PBEsol run on tetragonal Cu₂GaPSe₄ [I4̄2m], on the lattice of Cu2GaAsSe4 finished: density of electronic states g(E) within roughly 0.2 eV on either side of the Fermi level = 0.261 states/eV per atom
PBEsol run on orthorhombic B₃P₂Sb [Imm2], +1.2% uniaxial strain along [100] finished: strain energy = 1.790 meV atom⁻¹, uniaxial tensile stress (negative in compression) = 3.583 GPa
TM run on SrCaPt3Zn [R3m] (remark: doubtful: the cell isn't fully relaxed) finished: computed band-gap energy = 0.00 eV
SevenNet-0 (machine-learned potential) run on monoclinic GeRb₂SeTe [P2₁/m] (remark: doubtful: it relaxed to a cell whose proportions differ from the given one's by over 8%) finished: lowest zone-center optical phonon frequency (negative if imaginary) = 23.22 cm^-1
HSE06+D3(BJ) run on monoclinic SbScSe₃ [P2₁/m], +2% uniaxial strain along [100] finished: computed lowest direct bandgap = 1.270 eV, strain energy = 2.265 meV atom⁻¹, uniaxial tensile stress (negative in compression) = 1.451 GPa
rVV10 run on tetragonal C₂GeSi₃ [I4̄m2], +3% biaxial strain in the (100) plane finished: density of electronic states g(E) within roughly 0.2 eV on either side of the Fermi level = 0.153 states/eV per atom
SevenNet-0 (machine-learned potential) run on tetragonal Hf-Zn-Cu compound Hf₄ZnCu [P4/mmm] finished: second-order elastic constant C44 = 19.64 GPa, polycrystalline Poisson's ratio ν (Hill average) = 0.422, longitudinal sound velocity vl (polycrystalline) = 3.270 km/s, polycrystalline transverse sound velocity = 1.200 km/s, Debye temperature ΘD from the average sound velocity = 151.2 K
PET-OMat-S (machine-learned potential) run on orthorhombic AsSb₂Sc₄Te [Cmmm] finished: bulk modulus B0 = 68 GPa
N12 run on rhombohedral SSn₄Te₃ [R3̄m], +2% uniaxial strain along [11-20] finished: lowest zone-center optical phonon frequency (negative if imaginary) = -72.64 cm^-1
PBEsol run on half-Heusler BiHfRh finished: atomic volume = 21.2 Å3/atom
LDA (VWN) run on orthorhombic W-Ru-Cu compound W₂RuCu [Cmmm] finished: density of electronic states g(E) within roughly 0.2 eV on either side of the Fermi level = 0.598 states/eV per atom
PBEsol run on LaLuSbTe [R3m] finished: room-temperature resistivity = 20.3 micro-ohm cm
r2SCAN run on Pd2Tl3 [P-3m1] (remark: without LO-TO splitting) finished: highest-frequency Γ mode without LO–TO splitting = 140 cm^-1
HSE06+D3(BJ) run on monoclinic AsSi [C2/m] finished: atomic volume = 21.2 Å3/atom
r2SCAN+SOC run on In3SbTe2 [Immm] finished: atomic volume = 29.4 Å3/atom
HISS run on rhombohedral As₃Ga₅Sb₂ [R3m] finished: computed band-gap energy = 0.62 eV [measured: GaAs0.6Sb0.4 (alloy, F-43m): band gap 0.95 eV (298 K, E0 transition; flash-evaporated films and bulk samples, optical measurement)]